| Formula | Case | Method | Remark | Result |
|---|---|---|---|---|
| free-standing cubic (P-43m) HfO₂(111) slab with 2 cation layers | bare | r²SCAN+rVV10 | not checked against measurements; the film left that phase as it relaxed, and what it became depends on the search | mean interplanar spacing of cation planes 1 and 2 over both film surfaces, indexed from each surface inwards 2.816 Å |
| a free-standing (-101) film of 8 cation layers cut from monoclinic (P21/c) ZrO2 | with 1 H2O taken up on each face per 35 Å² cell | r²SCAN+rVV10 | not checked against measurements | mean interplanar spacing of cation planes 1 and 2 over both film surfaces, indexed from each surface inwards 1.869 Å; mean interplanar spacing of cation planes 2 and 3 over both film surfaces, indexed from each surface inwards 2.058 Å; mean interplanar spacing of cation planes 3 and 4 over both film surfaces, indexed from each surface inwards 1.994 Å; mean interplanar spacing of cation planes 4 and 5 over both film surfaces, indexed from each surface inwards 1.985 Å |
| substrate-free Hf₀.₅Zr₀.₅O₂ film with a thickness of 5 cation layers, cut parallel to the (101) plane of the polar Pca21 crystal | polar axis c, Hf and Zr in alternate planes, bare | r²SCAN+rVV10 | not checked against measurements; it may have no barrier to the lower form; only metastable | cation interlayer distance d_1,2, counted from the positive polar face 1.343 Å; cation interlayer distance d_2,3, counted from the positive polar face 2.075 Å; cation interlayer distance d_3,4, counted from the positive polar face 1.845 Å; cation interlayer distance d_4,5, counted from the positive polar face 1.602 Å |